Calculated properties

Formula; Case; Functional; Remark; Result
zinc blende GaN co-doped with 4.17% Mg and 2.08% Ta on the cation sites; stress-free, one quasi-random Ga45Mg2TaN48 cell; HSE06 on r²SCAN+rVV10 geometries; not checked against measurements; E − Ewz 30.9 meV per formula unit
P diffusion along the coincidence interface of Ru(0001) with Si-terminated 3C-SiC(111); matched at 4:3 surface cells, rotated by 30°, SiC strained by 1.4% and 1.4%; r2SCAN meta-GGA; "this method missed its lab check; an idealized interface"; segregation energy, E_seg, with respect to the most stable bulk site in Ru (negative for attraction) -1.02 eV
TiN(111) with NH adsorbed at 100% of the lattice positions that the next N atoms would occupy; "Cl atom (in Cl3Si; bonded to Si; accepting 2 H bonds from N; one of 3 alike) of the adsorbed product of the step N-H* + SiCl4 → N-SiCl3* + HCl, coverage 1.08 per nm²"; PBEsol ΔSCF on r²SCAN+rVV10 geometries; "its lab check passed, but had no case like this; an idealized termination; the product may have lower forms"; Cl 2p3/2 binding energy (referenced to the Fermi level, calibrated to one measured line) 200.43 eV
the reaction SiH2Cl2* → SiHCl2* + H* on Si-terminated C54-TiSi2(111) precovered with 5.9 I per nm²; 1.36 nm² cell; r²SCAN+rVV10//rev-vdW-DF2; "the same calculation in rev-vdW-DF2 missed its lab check on clean surfaces' barriers; the surface itself rearranges; an adsorbed state may be short-lived; the layer has a lower arrangement that the search missed; counts from the reactant's rearranged layer; the top may be too high, as its layer is in a higher form than the reactant's"; activation energy of the reverse reaction from the separately adsorbed products 0.79 eV